rhombohedral GeSn4 in No. 166 | PBEsol | volume 32.4 Å³ per atom